DFT results

MgHgZn₃S₅ (R3m), (11-20) slab, 3.9 Å slab; PBE+D3; electron affinity (EA): 3.16 eV
Sb₂Se₃ (Pnma), 2D slab, layer count 2; DFT-LDA; electron affinity (EA): 4.57 eV; vs experiment: Sb2Se3 (Pnma): electron affinity = 4.15 eV
zinc-blende GaP, (110) slab, 9.7 Å slab; r²SCAN; electron affinity (EA): 4.29 eV; vs experiment: electron affinity = 3.45 eV (single crystal, (110) face, cleaved surface, approximate preliminary value, photoemission)
ferroelectric LiNbO₃, (11-20) slab, 7.7 Å slab; GGA-PBEsol; electron affinity (EA): 4.30 eV; vs experiment: LiNbO3 (R3c): electron affinity = 1.5 eV
MgTiO₃ (C2/m), (001) slab, 6.4 Å slab; GGA-PBE; electron affinity (EA): 3.82 eV
SnSSe (P2₁/m), 2D slab, layer count 2; DFT-LDA; electron affinity (EA): 5.60 eV
PbSe, 2D slab; GGA-PBEsol; electron affinity (EA): 3.28 eV
BaNCSCl (P21/m), (010) surface, 4.6 Å film; PBE0@PBE; electron affinity (EA): 1.49 eV
LuOBiS₂ (P4/nmm), 2D slab, 1 ML; r2SCAN+rVV10; electron affinity (EA): 3.94 eV
SiO2 (Pna21), (100) surface, 10.2 Å film; HSE; electron affinity (EA): 4.02 eV; vs experiment: SiO2 (amorphous): electron affinity = 0.9 eV (300 K, approximate)
o-HfO₂ (Pca2₁), (100) slab, 10.4 Å slab; AM05; electron affinity (EA): 2.85 eV; vs experiment: HfO2 (phase not stated): electron affinity = 2.5 eV
Al₂SeS, V(S)× center in a sheet, 36-atom supercell; revPBE+D3(BJ) (remark: doubtful); electron affinity (EA): 4.35 eV
LiBiCl₄ (C2/m), 2D slab, 1 ML; HSE; electron affinity (EA): 4.33 eV
MgCdS2 (P3m1), (11-20) surface, 4.1 Å film; DFT-LDA; electron affinity (EA): 3.79 eV
wolframite-type ScTaO₄, (001) slab, 10.2 Å slab; GGA-PBEsol; electron affinity (EA): 3.45 eV
Ga2PAs (P3m1), (11-20) surface, 9.8 Å film; HSE06@PBE; electron affinity (EA): 3.63 eV
GaAlNP (R3m), (11-20) slab, 8.7 Å slab; PBE+D3(BJ); electron affinity (EA): 4.37 eV
ScInN₂, (11-20)-oriented film, ~8 Å slab cut parallel to the {110} planes of the cubic parent structure; GGA-PBEsol; electron affinity (EA): 3.95 eV
tetragonal zircon BiVO4 (I41/amd), (110) surface, 5.2 Å film; GGA-PBEsol; electron affinity (EA): 4.53 eV
SnSb2Te4 (R-3m), sheet, 1 layer; DFT-LDA; electron affinity (EA): 4.53 eV
Nb2AsP (Imm2), (010) surface, 3.4 Å film; GGA-PBE; electron affinity (EA): 4.78 eV
greenockite (CdS), (11-20) slab, 8.4 Å slab; GGA-PBE; electron affinity (EA): 4.28 eV; vs experiment: CdS (P63mc): electron affinity = 4.5 eV
Ga₆Se₃Te₂S, Te(Se)× center (site 1 of 2) in a sheet, 36-atom supercell; SCAN (remark: doubtful); electron affinity (EA): 3.65 eV
BaCdSbF (P4/nmm), (100) slab, 7.0 Å slab; GGA-PBE; electron affinity (EA): 2.76 eV
BiSbSTe₂ (R3m), 2D slab, 1 ML; r2SCAN+rVV10 (remark: doubtful); electron affinity (EA): 4.84 eV
trirutile Li₂TiF₆, (001) slab, 17.8 Å slab; DFT-LDA; electron affinity (EA): 3.98 eV
B₆PN₅, 2D slab; r2SCANh; electron affinity (EA): 1.38 eV
InGaAlAs3 (Imm2), (010) surface, 8.2 Å film; r²SCAN; electron affinity (EA): 4.00 eV
MoSeTe (R3m), 2D slab, layer count 2; DFT-LDA (remark: doubtful); electron affinity (EA): 4.70 eV
Mg2STe (Cm), (010) surface, 10.8 Å film; HSE; electron affinity (EA): 3.05 eV
beta-Y₂Si₂O₇ (C2/m), (110) slab, 16.3 Å slab; GGA-PBE; electron affinity (EA): 2.07 eV
Ga₂AsSb, (11-20)-oriented film, ~8 Å thick ({110} of the parent cubic lattice), outermost As replaced by N; PBEsol+D3(BJ); electron affinity (EA): 4.25 eV